Simulation summary

rev-vdW-DF2 predicts that one zirconium atom on free-standing monolayer 1H-TaS₂ with oxygen in place of one sulfur of the upper face (at the transition state for passing through) has a distance of closest approach between Zr and Ta atoms of 2.91 Å and a structural deformation energy of the sheet of 6.57 eV.